Simulation summary

## ZrO2 (zirconium dioxide) [P42/nmc]
MACE-MPA-0 (machine-learned potential) results
energy relative to the fluorite structure: -32.78 meV/atom

## anatase HfO2 [I41/amd]
SCAN results
remark: doubtful: it includes the strain energy of another functional's geometry
energy relative to the fluorite structure: -59.27 meV/atom